* Pb₈O₅(PO₄)₂ [C2/m]: r2SCAN+rVV10 mean Bader charge on lead atoms 1.33 e, mean Bader charge on phosphorus atoms 3.85 e, mean Bader charge on oxygen atoms -1.41 e
* Zn3Rh3O8 [R-3m]: DFT-r2SCAN mean Bader charge on zinc atoms 1.35 e, mean Bader charge on rhodium atoms 1.45 e, mean Bader charge on oxygen atoms -1.05 e
* LiTl₂CrCl₆ [P3̄m1]: r2SCAN+U+rVV10 mean Bader charge on lithium atoms 0.90 e, mean Bader charge on thallium atoms 0.80 e, mean Bader charge on chromium atoms 1.64 e, mean Bader charge on chlorine atoms -0.69 e
* MoPt2Ge2Si [Pmc21]: DFT-r2SCAN mean Bader charge on molybdenum atoms 0.52 e, mean Bader charge on platinum atoms -0.84 e, mean Bader charge on germanium atoms 0.26 e, mean Bader charge on silicon atoms 0.65 e
* Fr₂NbOF₅ [I4mm]: DFT-r2SCAN mean Bader charge on francium atoms 0.95 e, mean Bader charge on niobium atoms 2.97 e, mean Bader charge on oxygen atoms -1.08 e, mean Bader charge on fluorine atoms -0.76 e
* C₁₂H₁₇ClN₂OS [P1̄]: r2SCAN+rVV10 mean Bader charge on carbon atoms 0.18 e, mean Bader charge on hydrogen atoms 0.13 e, mean Bader charge on oxygen atoms -1.23 e, mean Bader charge on nitrogen atoms -1.32 e, mean Bader charge on sulfur atoms 0.22 e, mean Bader charge on chlorine atoms -0.76 e
* Mg₂PtCu₃ [R3̄m]: DFT-r2SCAN mean Bader charge on magnesium atoms 1.58 e, mean Bader charge on platinum atoms -2.03 e, mean Bader charge on copper atoms -0.38 e
* Rh₄Pt₄In [I4/mmm]: DFT-r2SCAN mean Bader charge on rhodium atoms 0.03 e, mean Bader charge on platinum atoms -0.28 e, mean Bader charge on indium atoms 1.00 e
* C6H4N2O10Zn [C2/c]: r2SCAN+rVV10 mean Bader charge on zinc atoms 1.43 e, mean Bader charge on carbon atoms 0.75 e, mean Bader charge on oxygen atoms -0.91 e, mean Bader charge on nitrogen atoms 0.32 e, mean Bader charge on hydrogen atoms 0.64 e
* Na6PbBr8 [Fm-3m]: r2SCAN+rVV10 mean Bader charge on sodium atoms 0.88 e, mean Bader charge on lead atoms 1.14 e, mean Bader charge on bromine atoms -0.80 e
* V4GaPN2 [P-6m2]: DFT-r2SCAN mean Bader charge on vanadium atoms 1.30 e, mean Bader charge on gallium atoms -0.64 e, mean Bader charge on phosphorus atoms -1.11 e, mean Bader charge on nitrogen atoms -1.73 e
* B1 thallium monochloride: r2SCAN+rVV10 mean Bader charge on thallium atoms 0.73 e, mean Bader charge on chlorine atoms -0.73 e
* Gd(CN₂)Cl [P2₁/m]: DFT-r2SCAN mean Bader charge on gadolinium atoms 2.17 e, mean Bader charge on carbon atoms 1.80 e, mean Bader charge on nitrogen atoms -1.61 e, mean Bader charge on chlorine atoms -0.74 e
* Cs₄AuSF [I4mm]: r2SCAN+rVV10 mean Bader charge on cesium atoms 0.79 e, mean Bader charge on gold atoms -0.80 e, mean Bader charge on sulfur atoms -1.49 e, mean Bader charge on fluorine atoms -0.88 e
* Hf₂Ti₄N₃S₃ [C2/c]: DFT-r2SCAN mean Bader charge on hafnium atoms 1.93 e, mean Bader charge on titanium atoms 1.53 e, mean Bader charge on nitrogen atoms -1.96 e, mean Bader charge on sulfur atoms -1.37 e
* SrAgZn₂Al [Imm2]: DFT-r2SCAN mean Bader charge on strontium atoms 1.39 e, mean Bader charge on silver atoms -1.18 e, mean Bader charge on zinc atoms -0.48 e, mean Bader charge on aluminum atoms 0.75 e